{"compound": "RbCsTeSe", "space_group": "#156", "method": "r²SCAN+rVV10", "maximum phonon frequency [cm-1]": 221, "highest zone-center longitudinal optical phonon frequency [cm-1]": 216, "first moment of the normalized phonon density of states [cm-1]": 76, "first-moment Debye temperature [K]": 146, "width of the largest phonon bandgap [cm-1]": 94, "phonon zero-point energy EZP [meV/atom]": 14.1}
{"compound": "Ga2Te2Se", "space_group": "#9", "method": "HSE06 hybrid DFT", "optical dielectric constant": 7.78, "refraction index": 2.79, "n_max − n_min": 0.127, "normal-incidence reflectance below the band gap": 0.223, "electronic polarizability αe [Å³ per formula unit]": 24.4}